Simulation summary

According to ωB97X-D3(BJ), gaseous SnF4(NMe3)⁻ (doublet, anion of: tetrafluoro(trimethylamine)tin) has a shortest Sn-F distance (center to ligand) of 1.969 Å, a longest Sn-F distance (center to ligand) of 2.044 Å, a Sn-N distance of 2.581 Å, a smallest F-Sn-F angle of 93 degrees, a largest F-Sn-F angle of 162 degrees and a smallest F-Sn-N angle of 78 degrees. According to ωB97X-D3(BJ), gaseous SnF4(NHMe2)⁺ (doublet, in loosely held pieces, cation of: (dimethylamine)tetrafluorotin) has a shortest Sn-F distance of 1.867 Å and a Sn-N distance of 4.695 Å. At the ωB97X-D3(BJ) level, gaseous SnF4(NCMe)⁺ (doublet, rearranged, cation of: (acetonitrile)tetrafluorotin) shows a shortest Sn-F distance of 1.857 Å and a Sn-N distance of 2.097 Å.